Ba3ZrHf2O9 (P4/mmm, no. 123), on the lattice of Ba3ZrTi2O9; GGA-PBEsol; mean distance to the nearest neighbour 2.187 Å; mean distance from the Hf site to its 6 nearest neighbours 2.022 Å
rutile zinc fluoride (P42/mnm, no. 136), +2.4% biaxial strain in the (001) plane, other dimensions held; GGA-PBE; mean distance to the nearest neighbour 2.083 Å; shortest distance from F to its first shell of neighbours 2.083 Å; longest distance from F to its first shell of neighbours 2.134 Å
C49 hafnium digermanide, +1% biaxial strain in the (001) plane, other dimensions held; r2SCAN meta-GGA; mean distance to the nearest neighbour 2.680 Å; shortest distance from Ge to its first shell of neighbours 2.593 Å; longest distance from Ge to its first shell of neighbours 2.886 Å
Hf6GaPb (Pm-3, no. 200), on the lattice of Ta6GaPb; GGA-PBE; mean distance to the nearest neighbour 2.692 Å; mean distance from the Hf site to its 14 nearest neighbours 3.075 Å
ZrSnSe4 (I-4, no. 82), on the lattice of ZrSnS4; GGA-PBEsol; mean distance to the nearest neighbour 2.527 Å; mean distance from the Se site to its 2 nearest neighbours 2.535 Å
TiSn2S3Se3 (P3m1, no. 156), +2.4% biaxial strain in the (0001) plane, other dimensions held; PBE+D3(BJ); mean distance to the nearest neighbour 2.602 Å; shortest distance from S to its first shell of neighbours 2.466 Å; longest distance from S to its first shell of neighbours 2.612 Å
Ga5AlN3Sb3 (Pm, no. 6), +2% biaxial strain in the (010) plane, other dimensions held; GGA-PBE; mean distance to the nearest neighbour 2.185 Å; shortest distance from Al to its first shell of neighbours 1.846 Å; longest distance from Al to its first shell of neighbours 1.975 Å
CsCuI3 (C2221, no. 20), on the lattice of CsCuBr3; GGA-PBEsol; mean distance to the nearest neighbour 2.865 Å; mean distance from the I site to its first shell of neighbours 2.668 Å